{"compound": "Ag2 Bi1 O3", "space_group": "Pnn2", "method": "r2SCAN", "formation energy [eV per atom]": -0.6}
{"compound": "cubic double perovskite Sr2AlNbO6", "method": "r2SCAN", "net magnetic moment [μB per atom]": 0.0}
{"compound": "langasite-type Ba3Ga3NbSi2O14(11-21) surface", "method": "r2SCAN", "surface energy [J/m²]": 1.1}
{"compound": "langasite-type Ca3Ga2Ge4O14", "method": "r2SCAN", "net magnetic moment [μB per atom]": 0.0}
{"compound": "O13 Se4 Ta2", "space_group": "Pc", "method": "at 0 K, r2SCAN", "largest clamped Pockels coefficient r [pm/V]": 43.39, "largest clamped n³r over the permittivity along the field [pm/V]": 6.21, "clamped n³r in the best direction [pm/V]": 391.9}
{"compound": "Cu2 Sb2 Y1(150) surface", "space_group": "Cmcm", "method": "r2SCAN+rVV10", "remark": "perhaps lowered by a distortion", "surface energy [J/m²]": 1.0}
{"compound": "MoSi2-type OsAl2", "system": "temperature: 300, mass of: Al, mass: 9.0", "method": "Boltzmann equation in r2SCAN, with Al's mass set to 9", "share of the lattice thermal conductivity that is tunnelling between modes at 300 K by the Boltzmann equation in r2SCAN, with one element's mass changed [%]": 0.32, "share of the heat-carrying phonons' scattering that is by four-phonon collisions at 300 K by the Boltzmann equation in r2SCAN, with one element's mass changed [%]": 3.7, "free path beyond which half of the heat is carried at 300 K by the Boltzmann equation in r2SCAN, with one element's mass changed [nm]": 134.2, "lattice thermal conductivity along a at 300 K by the Boltzmann equation in r2SCAN, with one element's mass changed [W/(m K)]": 39.49, "lattice thermal conductivity along b at 300 K by the Boltzmann equation in r2SCAN, with one element's mass changed [W/(m K)]": 39.49, "lattice thermal conductivity along c at 300 K by the Boltzmann equation in r2SCAN, with one element's mass changed [W/(m K)]": 32.93}
{"compound": "Ba2 S4 Ta1", "space_group": "I4/mmm", "method": "r2SCAN+rVV10", "shear modulus [GPa]": 36, "Young's modulus [GPa]": 92}
{"compound": "Au2 Pb2 Pd1", "space_group": "C2/c", "method": "r2SCAN", "bulk modulus [GPa]": 86}
{"compound": "Mg8 O16 V5", "space_group": "P1", "method": "r2SCAN+U", "remark": "the magnetic order is undecided", "net magnetic moment [μB per atom]": 0.0}
{"compound": "B1 In2 O12 P3", "space_group": "P63/m", "method": "r2SCANh", "electronic permittivity": 2.65, "lowest optical vibration at Γ [cm⁻¹]": 64, "highest vibration at Γ, with the longitudinal shift [cm⁻¹]": 1466}
{"compound": "Mg3 O4 Zn1", "space_group": "Cm", "method": "r2SCAN+rVV10", "formation energy [eV per atom]": -2.6}